Calculated properties

amorphous HfO₂ with 6.7 OH/nm², reaction O-H* + MoO2Cl2 → O-MoO2Cl* + HCl at a full inhibitor layer of butanethiol (bound by BuSH + OH* → C4H9S* + H2O; 3.3 per nm²), less one molecule per cell,, in-plane cell area 1.19 nm², pressure of the gas 10 Pa
functional: transition-state theory on HSE06-D3(BJ)//r2SCAN+rVV10
remark: not checked against measurements; one patch of a glass that a learned potential made; with estimated vibrations
log10 of net reaction events per site per second at 250 °C, disregarding competing reactions: 4.2
log10 of net reaction events per site per second at 400 °C, disregarding competing reactions: 4.1
log10 of net reaction events per site per second at 550 °C, disregarding competing reactions: 3.6

amorphous Al₂O₃ with 7.2 OH/nm², reaction O-H* + SiH3Me → O-SiH2Me* + H2 (SiH3Me = methylsilane), in-plane cell area 1.11 nm², pressure of the gas 10 Pa
functional: transition-state theory on rev-vdW-DF2//r2SCAN+rVV10
remark: this method missed its lab check on sticking probabilities; a higher saddle may lie on the way; includes a surface proton's move; one patch of a glass that a learned potential made; other bonds change too; the slab has a lower form
log10 of net reaction events per site per second at 150 °C, disregarding competing reactions: -4.7
log10 of net reaction events per site per second at 250 °C, disregarding competing reactions: -4.0
log10 of net reaction events per site per second at 350 °C, disregarding competing reactions: -3.5
log10 of net reaction events per site per second at 450 °C, disregarding competing reactions: -3.1

pristine Cu(111), reaction HfCpCl3 → HfCl3* + C5H5* (HfCpCl3 = trichloro(cyclopentadienyl)hafnium) at a full inhibitor layer of aniline (bound by aniline → C6H6N* + ½ H2; 5.4 per nm²), less one molecule per cell,, in-plane cell area 1.48 nm²
functional: r2SCAN+rVV10
remark: not checked against measurements
ΔE, separated reactants → adsorbed products: 1.47 eV

decomposition of surface-bound CHCCCH to surface-bound CHCCC and hydrogen adatom on Mo(110)
functional: r2SCAN+rVV10//rev-vdW-DF2
remark: not checked against measurements
ΔE of reaction with adsorbates at infinite separation: -0.25 eV